According to r2SCAN meta-GGA, the (0001) face of AuPt2 (space group P-3m1) (20.9 Å thick film) has a density of states within about 0.2 eV of the Fermi level of 1.055 states/eV per atom.

At the optB88-vdW level, the (0 1 0) face of Sc7Ge2Te2 (space group Imm2) (6.9 Å thick film) shows a density of states within about 0.2 eV of the Fermi level of 1.365 states/eV per atom.

According to HSE06 hybrid DFT, the (1 0 0) face of SnLaMg (space group I4/mmm) (9.1 Å thick film) has a density of states within about 0.2 eV of the Fermi level of 0.520 states/eV per atom.

At the HSE06 hybrid DFT level, the (10-10) surface of Y2GaTe (space group R-3m) (9.3 Å film) shows a density of states within about 0.2 eV of the Fermi level of 0.629 states/eV per atom.

According to DFT-LDA, SnV2O6 (space group P-31m) has a density of states within about 0.2 eV of the Fermi level of 0.561 states/eV per atom, a spin polarisation near the Fermi level of 60.89 % and a largest spin moment on one atom of 0.695 μB.

According to r2SCAN meta-GGA, the (1 0 0) face of Cu2Mg2Ca (space group I4/mmm) (6.2 Å thick film) has a density of states within about 0.2 eV of the Fermi level of 0.440 states/eV per atom.

According to GGA-PBEsol, Sc5PdGa4 (space group P4/mmm) has a density of states within about 0.2 eV of the Fermi level of 0.434 states/eV per atom, a shear modulus (Hill average) of 39.49 GPa, a Young's modulus (Hill average) of 103.5 GPa, an elastic constant C11 of 114.2 GPa, an elastic constant C12 of 82.40 GPa and an elastic constant C13 of 78.21 GPa.

According to r2SCAN+rVV10, the (0 0 1) face of Al2GaCa (space group Pnma) (5.6 Å thick film) (remark: doubtful) has a density of states within about 0.2 eV of the Fermi level of 0.428 states/eV per atom.

At the r2SCAN+rVV10 level, the (100) surface of Ca2Ni2GaC (space group Immm) (8.0 Å film) shows a density of states within about 0.2 eV of the Fermi level of 0.686 states/eV per atom.

At the GGA-PBEsol level, a (010)-oriented film of Mo3V (~9 Å slab cut parallel to {110} of the cubic parent structure, with Ta occupying the outermost V sites) shows a density of states within about 0.2 eV of the Fermi level of 0.716 states/eV per atom.

According to GGA-PBEsol, the (1 0 0) face of CuPd2Fe (space group I4/mmm) (3.9 Å thick film) has a density of states within about 0.2 eV of the Fermi level of 1.009 states/eV per atom, a spin polarisation near the Fermi level of -66.91 % and a largest spin moment on one atom of 3.259 μB.

According to DFT-LDA, the (110) surface of In5Sn6 (space group C2/m) (10.8 Å film) has a density of states within about 0.2 eV of the Fermi level of 0.441 states/eV per atom.

At the rMS-RPBEl level, the (0001) surface of IrAl3 (space group P63/mmc) (7.7 Å film) shows a density of states within about 0.2 eV of the Fermi level of 0.658 states/eV per atom.

At the r2SCAN+SOC level, the (11-20) surface of RhPtCu2 (space group R3m) (6.6 Å film) (remark: doubtful) shows a density of states within about 0.2 eV of the Fermi level of 1.130 states/eV per atom.

According to mBEEF, the (1 1 0) face of NiZrHf2 (space group P4/mmm) (6.7 Å thick film) has a density of states within about 0.2 eV of the Fermi level of 1.169 states/eV per atom.

At the GGA-PBEsol level, the (0 1 0) face of Pd3Sb2 (space group Ibam) (10.9 Å thick film) shows a density of states within about 0.2 eV of the Fermi level of 0.483 states/eV per atom.